Calculated properties

## Mg3Cd3Se5Te in P3m1, P atom occupying a Se lattice site (site 5 of 5), site fraction 1/20
GGA-PBEsol results
remark: doubtful: the moment doesn't fit the electron count, so bands are partly filled on this k-mesh
cell spin magnetic moment: 0.555 μ_B
largest local magnetic moment (spin contribution): 0.180 μ_B

## SnGeSi5C in I-4
r2SCAN meta-GGA results
formation energy per atom: 0.13 eV per atom

## Rh2In5 in C2/m, (110) surface, 11.1 Å film
HSE06 hybrid DFT results
E_vac − E_F: 4.20 eV

## (010)-oriented Sc6Se5S surface in C2/m, 11.4 Å thick
r²SCAN-L results
density of states within about 0.2 eV of the Fermi energy: 0.356 states/eV per atom